DFT results

the gas-phase dissociative electron attachment e⁻ + InMe2(SH) → InMe2⁻ + SH was studied in PBE0-D3(BJ)//ωB97X-D3(BJ) (remark: not checked against measurements), where its thermochemical threshold energy at 0 K equals 2.21 eV. gaseous RuFCl3 (name: trichlorofluororuthenium) was studied in ωB97X-D3(BJ) (remark: a ground state's spin is unsure), where its zero-point energy equals 0.163 eV, its lowest harmonic wavenumber equals 99 cm-1 and its highest harmonic wavenumber equals 703 cm-1. Within RPBE + Boltzmann transport, Re2C (P63/mmc) (remark: the same calculation in r2SCAN missed its lab check) is found to have an electron mean free path at 295 K, as ρλ over the phonon-limited resistivity (along a) of 13.8 nm, an electron mean free path at 295 K, as ρλ over the phonon-limited resistivity (along c) of 14.6 nm, a current-weighted electron mean free path at 295 K (along a) of 14.1 nm and a current-weighted electron mean free path at 295 K (along c) of 15.4 nm. Within DFT-PBEsol, Al (Fm-3m) (in tension along [111], other stresses relaxed) is found to have a true tensile stress (at 15% tensile strain) of 9.53 GPa. Within HISS, O2 as a molecular interstitial in an amorphous oxide with cation composition In:Zn = 1:2 (at a site beside a void where it rests at charge 0 as a triplet O2 molecule, with O bonded to In at 2.38 Å, and O bonded to In at 2.57 Å) (remark: a learned potential made the glass; not checked against measurements, and a related check on crystals missed; one site in one model) is found to have an effective correlation energy U of 0.98 eV. Within r2SCAN+rVV10, the reaction P=O + HF → P(F)-OH of one molecule with one P=O bond in P-doped silica glass (PSG, atomic P/Si = 1/8, Si32P4O74 supercell) (at a 1.45 Å bond chosen as representative, where the P under attack has four O neighbors at 1.45, 1.57, 1.57 and 1.58 Å and the O of the double bond is bonded to 1 P) (remark: this method missed its lab check on reaction energies; the glass is a bond-switching model) is found to have a reaction energy (from the free gas and the empty glass, negative if favourable) of 0.00 eV. An ordered alloy with zinc at a site fraction x = 1/16 on the silicon sublattice of silicon (Si) (Fd-3m, no. 227) (cell formula Si15Zn, SG F-43m, charge 0, shear plane (111), shear direction [11-2], other σ_ij = 0) was studied in DFT-r2SCAN, where its strain normal to the plane (at 1.4% shear strain) equals 0.0 %, its strain normal to the plane (at 3.5% shear strain) equals 0.0 %, its strain normal to the plane (at 7% shear strain) equals -0.1 %, its strain normal to the plane (at 10.5% shear strain) equals -0.2 %, its strain normal to the plane (at 14% shear strain) equals -0.3 % and its strain normal to the plane (at 17.5% shear strain) equals -0.4 %. The band of the Ru-N stretch of NH2 bonded to N and Ru (mixed with the skeletal bend at NH bonded to N and two Ru; one mode per cell) at the reacting site after the step N2H4 → NHNH2* + H* (N2H4 dissociates at a bond to H) on clean Ru(0001) (A_cell = 1.0 nm²) was studied in rev-vdW-DF2 (remark: the product may have lower forms), where its mean length of the stretching bonds equals 2.173 Å. the reaction AlH2(N(CH3)2)* → AlH2* + N(CH3)2* on Al-terminated γ-TiAl(110) was studied in harmonic transition-state theory on optB88-vdW//rev-vdW-DF2 (remark: the same calculation in rev-vdW-DF2 missed its lab check on barriers), where its log10 of the forward rate constant in s⁻¹ (200 °C) equals 4.7, its log10 of the forward rate constant in s⁻¹ (300 °C) equals 6.2, its log10 of the forward rate constant in s⁻¹ (400 °C) equals 7.3, its log10 of the backward rate constant in s⁻¹ (300 °C, per site at unit coverages) equals 8.8 and its log10 of the reaction probability per collision from the gas (300 °C) equals 0.0. Within B2GP-PLYP-D3(BJ)//ωB97X-D3(BJ), gaseous SiH2(SiMe3) (name: dihydrido(trimethylsilyl)silicon) (remark: not checked against measurements) is found to have a vertical ionization energy of 7.65 eV, a vertical electron affinity of 0.84 eV, an adiabatic electron affinity of 1.45 eV and an anion vertical detachment energy of 2.11 eV. Within r2SCAN-D4//ωB97X-D3(BJ), the gas-phase dissociative ionization e⁻ + HfPh(OMe)3 → HfPh(OMe)2 + OCH3⁺ (rearranged) + 2 e⁻ (remark: not checked against measurements) is found to have a thermochemical threshold energy at 0 K of 12.56 eV. a free pair of neutral lithium and cobalt atoms (vs. E_cm, classical scattering on the repulsive part of V(r), lowest state found) was studied in scalar-relativistic ωB97M-V (remark: not checked against measurements), where its momentum-transfer cross section (at 100 eV) equals 1.43 Å², its momentum-transfer cross section (at 300 eV) equals 0.725 Å², its momentum-transfer cross section (at 1000 eV) equals 0.298 Å² and its momentum-transfer cross section (at 3000 eV) equals 0.115 Å². the aqueous-phase hydrolysis of the Si-N linkage by water in the Si(CH3)(NH2)2-NHSiH3 cluster representing SiCN (associative pathway in pure water, 3 extra explicit H2O) was studied in LC-ωPBE-D3(BJ)/SMD//B3LYP-D4 (remark: this method missed its lab check; in ωB97M-V/SMD it lies below a neighboring minimum, so is no barrier from that side), where its Gibbs energy of the third transition state relative to the separated reactants (H transfer, 25 °C) equals 21.5 kJ/mol. scission of surface-bound CCHCH(C)O into surface-bound CCHCHO and a carbon adatom on Ir(111) was studied in harmonic transition-state theory on rev-vdW-DF2 (remark: this method missed its lab check on barriers), where its log10 of the forward rate constant in s⁻¹ (200 °C) equals 7.6, its log10 of the forward rate constant in s⁻¹ (300 °C) equals 8.6, its log10 of the forward rate constant in s⁻¹ (400 °C) equals 9.3 and its log10 of the backward rate constant in s⁻¹ (300 °C, per site at unit coverages) equals 0.8. Within ωB97X-D3(BJ), gaseous C2H5F (name: fluoroethane) is found to have a C-H bond length of 1.093 Å, a C-C distance of 1.511 Å and a C-F bond length of 1.395 Å. Within ωB97X-D3(BJ), the transition state for the abstraction channel leading to SiH(CH3)2 + H2O in the gas-phase reaction of SiH2(CH3)2 with OH (via the spin-doublet route) is found to have a Si-H distance (breaking bond) of 1.50 Å, a Si-H Mayer bond order (breaking bond) of 0.92, a O-H distance (forming bond) of 2.68 Å and a O-H Mayer bond order (forming bond) of 0.00. Within LC-ωPBE + transition-state theory with a kT/h prefactor, a Si dangling bond (backed by two O and one Si) near the interface of SiO2 on Si0.75Ge0.25(110) strained to Si (1.4 Å into the amorphous SiO2 from interface 1, total charge 0, reaction: Si• + H2 → Si-H + H) (remark: one path at one site in one model; the released atom ends up bonded, not free; the same calculation in HSE06 missed its lab check) is found to have a log10 of the zero-point-corrected forward rate per second (at 125 °C) of 4.2, a log10 of the zero-point-corrected forward rate per second (at 400 °C) of 8.0, a log10 of the zero-point-corrected reverse rate per second (at 125 °C) of 5.7 and a log10 of the zero-point-corrected reverse rate per second (at 400 °C) of 8.9. Within transition-state theory on ωB97M-V//r2SCAN+rVV10, bis(ethylcyclopentadienyl)ruthenium adsorbed on a full inhibitor layer of bis(dimethylamino)dimethylsilane (bound by SiMe2(NMe2)2 + H* → SiC4H12N* + C2H7N; 3.1 per nm²) on a-Ta2O5 with a surface OH coverage of 4.7 per nm² (1.27 nm² slab cell, gas phase at 10 Pa) (remark: not checked against measurements; one patch of a glass that a learned potential made; the slab has a lower form; with estimated vibrations) is found to have a log10 of the equilibrium fractional coverage by the intact molecule, ignoring reactions (250 °C) of -8.0. the gas-phase dissociative ionization e⁻ + Fe(CO)4(CNMe) → Fe(CO)3(CNMe) + CO⁺ + 2 e⁻ (CNMe: methyl isocyanide) was studied in PBE0-D3(BJ)//ωB97X-D3(BJ) (remark: the double hybrid and the other functionals disagree; a ground state's spin is unsure), where its thermochemical threshold energy at 0 K equals 15.58 eV. Within RPBE on rescaled rev-vdW-DF2 geometries, outward H diffusion at Al-terminated θ-CuAl2(001) (adsorbate density 9.6 H nm⁻² (7/cell), subsurface-to-surface path of the weakest-bound atom between its lowest-energy sites, initial depth up to 2.15 Å, remaining adsorbates on the surface) (remark: not checked against measurements; the saddle leads to a state with another adatom moved) is found to have an overall barrier (without zero-point energy) of 0.36 eV. a free pair of neutral iridium and mercury atoms (lowest-energy state found, with respect to the isolated atoms) was studied in scalar-relativistic LDA (remark: not checked against measurements), where its interaction energy (0.45 Å apart) equals 8045.9 eV, its interaction energy (0.5 Å apart) equals 5577.0 eV, its interaction energy (0.6 Å apart) equals 2881.4 eV, its interaction energy (0.7 Å apart) equals 1604.7 eV, its interaction energy (0.8 Å apart) equals 932.1 eV and its interaction energy (0.9 Å apart) equals 559.0 eV. acetic acid adsorbed on hydroxylated monoclinic HfO2(-111), with 2.3 terminal OH, 2.3 bridging OH and 2.3 H2O per nm² (coverage 0.76 per nm², intact) was studied in r2SCAN+rVV10 (remark: at best metastable, as a reacted form is lower in r2SCAN+rVV10), where its shortest bond from adsorbate O to surface Hf equals 2.26 Å, its shortest hydrogen bond (O-H···O, from the adsorbate's H to the acceptor) equals 1.37 Å, its largest change in O-H bond length on adsorption equals 0.112 Å, its largest change in C-O bond length on adsorption equals -0.073 Å and its largest change in C-H bond length on adsorption equals 0.009 Å. A surface N atom (bonded to 6 Ti; 2.2 Å below the surface's top heavy atom; one of 12 alike) of TiN(111), with a full layer of O in the places of the next N was studied in r2SCAN ΔSCF on r2SCAN+rVV10 geometries (remark: its lab check passed, but had no case like this; an idealized termination), where its core-level N 1s binding energy (from the Fermi level, calibrated to one measured line) equals 397.15 eV, its core-level N 1s binding-energy shift (relative to the substrate's own line) equals -0.07 eV, its initial-state part of the N 1s shift (relative to the substrate's own line) equals -0.09 eV and its final-state (screening) part of the N 1s shift (relative to the substrate's own line) equals 0.02 eV. A Co interstitial defect (Co_{i}) in m-zirconia was studied in DD-RSH-CAM (remark: a lower state may be missing; this method missed its lab check), where its lowest stable charge equals -1 e.